DFT results

Crystal, Symmetry, Case, Method, θ_D from the mean sound velocity [K]
CdPb4S2Se3, R-3m, lattice fixed to that of Pb4MgS2Se3, DFT-HSE06, 203.1
vanadium zinc carbide (V5ZnC2), Immm, -, DFT-PBEsol, 588.5
AgAlGeSe4, I-4, -, DFT (LDA), 226.4
ruthenium gallium phosphide (Ru6Ga5P), Immm, -, DFT-PBEsol, 414.1
Nb4Ru5Pt intermetallic, C2/m, -, DFT-PBEsol, 393.5
titanium selenide (Ti3Se), Cmcm, -, DFT-r2SCAN, 452.9
Ti5In3 intermetallic, Cmmm, -, DFT-PBEsol, 334.9
vanadium sulfide (VS), I4_1md, lattice fixed to that of NbS, DFT-PBEsol, 509.2
MgPd2Ag intermetallic, P4/mmm, -, optB88-vdW, 273.0
TaNb2MoC4, Cm, -, DFT-PBEsol, 693.6
ordered Mg0.6Zn0.4S0.4Te0.6, Imm2, -, DFT-r2SCAN, 240.6
ordered In0.75Ga0.25As0.5Sb0.5, Pm, -, MACE-MPA-0 (machine-learned potential), 200.8
Ag7Ga intermetallic, Pmmm, -, DFT-PBEsol, 201.9
potassium barium bismuth oxide (KBa2BiO5), Immm, -, SG4, 263.5
ordered InP0.4As0.4Sb0.2, C2, -, GFN1-xTB (tight binding), 189.9
LiNa2SbS4, C2, -, MACE-MPA-0 (machine-learned potential), 181.9